When a Ga atom (bonded to 4 O; 3.86 Å from the defect) at interstitial H (charge -1; as a hydroxyl; nearest metals Ga at 2.4 Å, Ga at 2.5 Å, Ga at 2.6 Å, Ga at 3.0 Å and In at 3.1 Å) in amorphous In-Ga-Zn oxide (In:Ga:Zn = 1:4:1) is calculated with r2SCAN meta-GGA (remark: not checked against measurements; a learned potential made the glass; metals trap two of the electrons, and in HSE06 such forms are almost never as stable as charge +1; without the cell's charged background, about 0.2 eV higher per unit of positive charge; with the core hole its sign may differ), the initial-state Ga 1s binding-energy shift (relative to its element's mean in the defect-free film) is 0.01 eV and the initial-state Ga 1s binding-energy shift (relative to the same atom without the defect) is 0.17 eV.
We ran r2SCAN+rVV10 on an N atom (bonded to 2 C and Sb) of intact adsorbed Sb(NMe2)3 on clean Cu(111) surface (surface coverage 1.14 nm⁻²) and found that its bond length N-C is 1.44 Å, its bond length N-Sb is 2.04 Å and its height above the adsorbate-free surface's top heavy atom is 3.7 Å.
When an individual Mo adatom at the Pd(111) B-step with triangular microfacets is calculated with DFT (PBEsol) (remark: the adatom is metastable, as it's lower once it enters or rearranges the surface; the program warned about an electronic state; functionals disagree on its spin), the distance to the nearest Pd atom (at the step's foot) is 2.41 Å, the Bader charge (at the step's foot) is 0.90 e and the magnitude of its Hirshfeld spin moment (at the step's foot) is 0.00 μB.
We ran HSE06 ΔSCF on r2SCAN+rVV10 geometries on a surface Zr atom (bonded to 6 O, and to O of the adsorbate; 1.6 Å below the adsorbate-free surface's top heavy atom; one of 2 alike) beside intact adsorbed Si(OEt)4 on monoclinic ZrO2(-111) hydroxylated to 4.5 bridged OH groups/nm² (surface coverage 0.75 nm⁻²) (remark: its lab check passed, but had no case like this; its calibration, in a metal, may not carry over; a bond of the surface opens; less sure for a transition metal in a compound) and found that its core-level Zr 3d5/2 binding energy (from the vacuum level of the adsorbate-free surface, calibrated to one measured line) is 186.25 eV.
We ran r2SCAN meta-GGA on an O atom (bonded to 1 In and 3 Zn; 3.07 Å from the defect) at an O vacancy (charge +2; the missing O was bonded to 1 In and 2 Zn; nearest metals In at 2.1 Å, Zn at 2.3 Å, Zn at 2.4 Å, Zn at 3.1 Å and Zn at 3.1 Å) in amorphous InZnO_x (In/Zn = 1/5) (remark: not checked against measurements; a learned potential made the glass; without the cell's charged background, about 0.2 eV higher per unit of positive charge; with the core hole its sign may differ) and found that its initial-state O 1s binding-energy shift (relative to its element's mean in the defect-free film) is 0.04 eV and its initial-state O 1s binding-energy shift (relative to the same atom without the defect) is -0.19 eV.
When HCOOH adsorbed on Mo(110) precovered with 1.1 PhMe per nm² (1.75 nm² surface supercell) is calculated with RPBE//rev-vdW-DF2 (remark: the same calculation in rev-vdW-DF2 missed its lab check on clean surfaces), the adsorption energy (negative if bound) is -0.62 eV.
We ran PBEsol on HSE06 geometries on a Cu atom occupying an Y lattice site in cubic yttrium oxide (charge 0, spin 1, on the Y site with 6 O at a mean 2.28 Å, about S6 symmetry, nucleus: Y with 6 O at 2.24 to 2.33 Å, 3.97 Å from the atom with the most spin, mean of 6 alike) (remark: hardly checked against measurements for such a metal; the isotropic part lacks core polarization) and found that its isotropic ⁸⁹Y hyperfine coupling a is -1.67 MHz and its axial ⁸⁹Y hyperfine coupling b (A∥ = a + 2b) is -0.49 MHz.
We ran r2SCAN+rVV10 on the band of the in-plane vibration of H bonded to three Ru (2 modes per cell) at the reacting site after the step RuCp2 → C10H9Ru* + H* (RuCp2 dissociates at a C-H bond of a ring) on clean Ru(0001) surface (1.0 nm² supercell) (remark: not checked against measurements; the product may have lower forms) and found that its infrared intensity (per cell, field normal to the surface) is 0.8 km/mol.
We ran RPBE on rescaled r2SCAN geometries on an interstitial He atom in TiSi (titanium monosilicide) (Pnma, No. 62) (p(He) = 1 bar, compound formation neglected) (remark: not checked against measurements) and found that its log10 of the solubility in He atoms per host atom (100 °C) is -60.0, its log10 of the solubility in He atoms per host atom (400 °C) is -36.0 and its log10 of the solubility in He atoms per host atom (800 °C) is -24.8.
When a Si dangling bond with three Si back-bonds in the near-interface region of Si(001) covered by SiO2, model 3 (0.8 Å into the Si from interface 2, total charge 0, reaction: Si• + NH3 → Si-NH2 + H) is calculated with RPBE (remark: one path at one site in one model; the bonds that change differ from those named; the released atom ends up bonded, not free; the products have a lower arrangement; not checked against measurements), the reverse barrier is 0.59 eV.
We ran HSE06-D3(BJ)//r2SCAN+rVV10 with a CCSD(T) cluster correction on the etch step (*O)3SiF + HF(g) + NH3(g) → (*O)2SiF2 + *OH + NH3(g) (HF breaking the Si-O back bond, with NH3 as the proton's relay) on α-cristobalite SiO2(101) with 4.9 NH2 per nm² (1.63 nm² cell) (remark: not checked against measurements; a better way to the gas may need less; the surface is metastable, as it has a lower form) and found that its desorption energy of the gaseous product is 0.30 eV.
When an O atom (bonded to 2 Ga and 2 Zn; 3.51 Å from the defect) at interstitial H (charge -1; as H on metal; nearest metals Ga at 1.6 Å, Zn at 2.3 Å, Zn at 2.4 Å, Ga at 2.7 Å and Zn at 3.1 Å) in amorphous In-Ga-Zn-O (In:Ga:Zn = 1:3:2) is calculated with LAK on r2SCAN geometries (remark: such values missed their lab check; a learned potential made the glass; usually not the lowest form at this charge), the quadrupole coupling C_Q of ¹⁷O is 3.30 MHz.
When a Sn atom occupying an In lattice site adjacent to a Zn atom occupying a Ga lattice site in CuAu-I ordered InGaAs2 (ordered phase of the alloy, minimum-energy defect configuration at each q) is calculated with HSE06 hybrid DFT (remark: not checked against measurements), the lowest principal value of the elastic dipole (positive if it expands the crystal) (charge 0) is -0.6 eV, the middle principal value of the elastic dipole (positive if it expands the crystal) (charge 0) is 0.4 eV and the highest principal value of the elastic dipole (positive if it expands the crystal) (charge 0) is 0.6 eV.
We ran HSE06 hybrid DFT on O vacancy close to the GaN(0001)/Al2SiO5 interface (GaN(000-1) N-face/amorphous Al2SiO5, interface 2, 2.5 Å into the Al2SiO5, site with 1 Al + 1 Si nearest neighbours) (remark: one site in one model; a metastable level; not converged with the cell's size; this method missed its lab check; includes rebonding) and found that its vertical level above valence band of GaN (charge +1 to 0) is 3.69 eV, its relaxation energy after the vertical transition (charge +1 to 0) is 1.64 eV, its vertical level above valence band of GaN (charge 0 to +1) is 0.24 eV, its relaxation energy after the vertical transition (charge 0 to +1) is 1.82 eV and its mass-weighted displacement ΔQ between the charge states (+1/0) is 8.4 amu^½ Å.
We ran rev-vdW-DF2 on CH3N(CH3)CHC(CH2)O(ads) → CH3N(CH2)CHC(CH2)O(ads) + H(ads) on NiSi(010) (Ni/Si termination, b < a < c) (remark: this method missed its lab check) and found that its activation barrier from the adsorbed reactant is 1.23 eV.
When the first intermediate in the aqueous cleavage of the Si-N bond of Si(NH2)2F-N(SiH3)2 (a cluster model of silicon nitride) by HO2⁻ (keeping its O-O bond) (3 further explicit waters, etchant at 1 mol/L, associative path; at this point: adduct) is calculated with B3LYP-D4/C-PCM, the Si-N distance (bond to the leaving group) is 1.773 Å, the Si-O distance (new bond) is 1.794 Å and the angle between the new bond and the bond to the leaving group is 94 degrees.